{"compound": "Si2MoWO10", "space_group": "P-1", "method": "DFT (PBEsol)", "remark": "doubtful: the cell and its end members may not have kept one structure", "ΔE_mix vs. C2/c SiWO5 and C2/c SiMoO5 [meV atom⁻¹]": 0.441}